Computed values

HfPtTe4 (space group P2/m) | r2SCAN+rVV10 | density of states within about 0.2 eV of the Fermi energy: 0.289 states/eV per atom
HfO4W (space group P4/mmm), +1.5% [001] uniaxial strain, lateral dimensions fixed | SCAN | density of states within about 0.2 eV of the Fermi energy: 0.713 states/eV per atom
CaLa2Sc (space group P-3m1) | optB88-vdW | density of states within about 0.2 eV of the Fermi energy: 1.372 states/eV per atom | mean magnitude of the group velocity on the Fermi surface: 1.888 10⁵ m/s
Si4TiV (space group Amm2), -1.5% uniaxial deformation along [001] | PBE | density of states within about 0.2 eV of the Fermi energy: 0.527 states/eV per atom | E_strained − E_unstrained: 1.516 meV/atom | uniaxial stress (tension positive): -2.276 GPa
FeRu (space group Cmmm) | PBE | density of states within about 0.2 eV of the Fermi energy: 1.298 states/eV per atom | mean magnitude of the group velocity on the Fermi surface: 3.674 10⁵ m/s | spin polarization near the Fermi level: 3.84 % | largest on-site spin moment: 2.643 Bohr magnetons
HfTiNb2C2N2 (space group P3m1), +1% uniaxial strain along [11-20] | LDA | density of states within about 0.2 eV of the Fermi energy: 0.227 states/eV per atom | E_strained − E_unstrained: 1.529 meV/atom | uniaxial stress (tension positive): 4.880 GPa
tetragonal Ge2Mo | PBEsol | density of states within about 0.2 eV of the Fermi energy: 0.237 states/eV per atom | mean magnitude of the group velocity on the Fermi surface: 4.005 10⁵ m/s | energy relative to the Pnma phase: 7.93 meV/atom
BaO4RhSr (space group I4mm) | SCAN (remark: doubtful) | density of states within about 0.2 eV of the Fermi energy: 0.620 states/eV per atom | largest on-site spin moment: 0.000 Bohr magnetons